ZnIn3Se3S [Pm-3m]
functional: r²SCAN
remark: doubtful: the cell and its end members may not have kept one structure
ΔE_mix vs. Pm-3m In₄Se₃S and Pm-3m Zn₄Se₃S: 10.13 meV per atom

ordered ZnInSe₁.₅S₀.₅ [P4/mmm]
functional: r²SCAN+rVV10
remark: doubtful: the cell and its end members may not have kept one structure
ΔE_mix vs. Pm-3m In₄Se₃S and Pm-3m Zn₄Se₃S: 10.45 meV per atom